First-principles data

1T-titanium diselenide, Mo substitutional on Ti (MoTi), 1 in every 9 substituted by r²SCAN+rVV10 => substitution energy 2.61 eV
W2CoPt (I4/mmm) by MACE-MPA-0 (machine-learned potential) => GH 128.8 GPa, isotropic Young's modulus in the Voigt–Reuss–Hill (VRH) scheme 338.3 GPa, c11 406.9 GPa, c12 305.5 GPa, c13 199.5 GPa, c33 494.9 GPa
trigonal Cd8S3Se5 (P3m1, no. 156), neutral vacant Cd site (VCd) (site 1 of 8), 48 atoms/cell by GGA-PBEsol (remark: doubtful) => total spin magnetic moment of the cell 0.482 μ_B, maximum atom-resolved spin moment 0.080 μ_B
orthorhombic TaPt5 (Cmmm, no. 65) by EV93 => density of states within about 0.2 eV of the Fermi energy 0.733 states/eV per atom
tetragonal Mg2Hf2Ti(1 1 0) surface (I4/mmm, no. 139), 4.2-Å-thick slab by r²SCAN => WF 3.57 eV
cubic MnCoPtAl(1 1 0) surface (F-43m, no. 216), 8.4-Å-thick slab by GAM => density of states within about 0.2 eV of the Fermi energy 0.605 states/eV per atom, maximum atom-resolved spin moment 4.017 μ_B
tetragonal BaSe2S(1 0 0) surface (P-421m, no. 113), 14.1-Å-thick slab by HSE => E_vac − E_CBM 3.65 eV
monoclinic MoSi2O6(0 0 1) surface (C2/c, no. 15), 4.9-Å-thick slab by vdW-DF-cx => density of states within about 0.2 eV of the Fermi energy 0.900 states/eV per atom
orthorhombic AuAg2In2 (Fmm2, no. 42) by r²SCAN => volume per atom 20.0 A^3/atom
Ta5Cu (P-1) by HSE12s => density of states within about 0.4 eV of the Fermi energy 0.718 states/eV per atom
monoclinic Pd3Ni7 (C2/m, no. 12), neutral vacant Ni site (VNi) (site 1 of 4), 30 atoms/cell by GGA-PBEsol => density of states within about 0.4 eV of the Fermi energy 1.487 states/eV per atom, spin polarization near EF -61.76 %, maximum atom-resolved spin moment 0.795 μ_B
monoclinic Nb3MoWAl (Cm, no. 8) by r²SCAN-L => density of states within about 0.4 eV of the Fermi energy 0.847 states/eV per atom
monoclinic CaNb3O8 (Cm, no. 8) by PBEsol+DMFT => maximum dynamically screened moment of a d shell in the paramagnetic state 0.328 μ_B, maximum instantaneous local moment of a d shell 1.429 μ_B
tetragonal In5P4As (I-4, no. 82), neutral vacant In site (VIn) (next to 1 As and 3 P), 30 atoms/cell by HLE17 (remark: doubtful) => total spin magnetic moment of the cell 0.998 μ_B
KInS (Cmcm), (001) surface, 15.0 Å film by r²SCAN+rVV10 => E_vac − E_VBM 3.74 eV
cubic Hg2Zn2OF6 (Fd-3m, no. 227), neutral vacant Zn site (VZn), 44-atom supercell, referenced to the pure elements by SevenNet-0 (machine-learned potential) => ΔEf 5.52 eV